{"formula": "orthorhombic Y2CoNiZn", "sg": "Imm2", "xc": "r²SCAN", "average Bader charge of Y [e]": 1.49, "average Bader charge of Co [e]": -1.13, "average Bader charge of Ni [e]": -1.20, "average Bader charge of Zn [e]": -0.64}
{"formula": "triclinic W4Al11", "sg": "P-1", "xc": "r²SCAN", "stiffness matrix element C11 [GPa]": 272, "stiffness matrix element C12 [GPa]": 46.2, "stiffness matrix element C13 [GPa]": 86.5, "stiffness matrix element C22 [GPa]": 299, "stiffness matrix element C23 [GPa]": 77.6, "stiffness matrix element C33 [GPa]": 284}
{"formula": "cubic HfTi7N8", "sg": "Fm-3m", "xc": "r²SCAN", "real part of the dielectric constant at a wavelength of 633 nm": -9.4, "ε2 at 633 nm": 2.2}
{"formula": "triclinic C16H10BrNO2", "sg": "P-1", "xc": "r2SCAN+rVV10", "K/G": 2.11, "longitudinal sound velocity [km s⁻¹]": 3.27, "S-wave velocity VS [km s⁻¹]": 1.76, "mean sound velocity vm [km s⁻¹]": 1.97, "ΘD [K]": 266, "minimum lattice thermal conductivity κ_min [W/mK]": 0.78}
{"formula": "monoclinic Rh2TeSCl2", "sg": "Cm", "xc": "r2SCAN+rVV10 shifted to the HSE06 gap", "refractive index at 589 nm for light polarized at 45° to a": 3.27, "RI at 589 nm (along b)": 3.73, "refractive index at 589 nm at 19° to the c axis": 4.01}
{"formula": "hexagonal Hf3Ni2AuZn3", "sg": "P-62m", "xc": "r²SCAN", "free-carrier plasma frequency [eV]": 3.71, "rms Fermi velocity ⟨v_F²⟩^(1/2) [×10⁵ m/s]": 3.85, "product of electrical resistivity ρ and carrier mean free path λ [×10⁻¹⁶ Ω m²]": 15.4, "min. plasma freq. [eV]": 2.51, "ωp,max [eV]": 5.35, "resistivity–mean free path product along the best axis [×10⁻¹⁶ Ω m²]": 7.93}
{"formula": "Rb2YZn3F12", "sg": "R-3m", "xc": "r²SCAN", "real part of the dielectric constant at a wavelength of 633 nm": 1.5, "ε2 at 633 nm": 0.34}
{"formula": "tetragonal ZrV2Ga2", "sg": "I4/mmm", "xc": "r²SCAN", "minimum Ga–Ga interatomic distance [Å]": 2.39, "NN V–Ga separation [Å]": 2.57, "NN Zr–Ga separation [Å]": 2.88}
{"formula": "tetragonal Ni15CuSn4", "sg": "P4/mmm", "xc": "r²SCAN", "Cu local moment [μB]": 0.04}
{"formula": "rhombohedral Sc4IrZn2Ga", "sg": "R-3m", "xc": "r²SCAN", "stiffness matrix element C11 [GPa]": 187, "stiffness matrix element C12 [GPa]": 67.9, "stiffness matrix element C13 [GPa]": 49.8, "stiffness matrix element C33 [GPa]": 216, "stiffness matrix element C44 [GPa]": 50.2, "stiffness matrix element C14 [GPa]": -22.7}
{"formula": "hexagonal Ca2MgCu3", "sg": "P6_3/mmc", "xc": "r²SCAN", "cell volume per atom [Å3/atom]": 19.4}
{"formula": "trigonal TaVI6", "sg": "P-31m", "xc": "r2SCAN+U+rVV10", "average Bader charge of Ta [e]": 1.66, "average Bader charge of V [e]": 1.22, "average Bader charge of I [e]": -0.48}
{"formula": "monoclinic La2Y3In4", "sg": "P2_1/c", "xc": "r²SCAN", "stiffness matrix element C46 [GPa]": -9.5}
{"formula": "triclinic Ti2ON2", "sg": "P1", "xc": "r2SCAN shifted to the HSE06 gap", "refractive index extrapolated to infinite wavelength": 3.00, "high-frequency dielectric constant ε∞": 9.01, "refractive index n (λ = 589 nm)": 3.33, "birefringence in the long-wavelength limit": 0.065, "Δn at 589 nm": 0.102, "absorption threshold for vertical transitions at α = 1 μm⁻¹ [eV]": 2.49}
{"formula": "tetragonal Ga2Se5", "sg": "I4/m", "xc": "r2SCAN+SOC", "spin-orbit-induced spin splitting in the valence band [meV]": 0.00, "linear-in-k valence-band spin-splitting parameter [eV Å]": 0.00, "conduction-band spin splitting Δc [meV]": 0.00, "spin-splitting strength α in the conduction band [eV Å]": 0.00}
{"formula": "rhombohedral SrBi2TiO6", "sg": "R3", "xc": "HSE", "computed direct band gap [eV]": 4.08, "bandgap calculated with spin–orbit coupling (SOC) [eV]": 3.28, "computed SOC-corrected minimum direct gap [eV]": 3.32}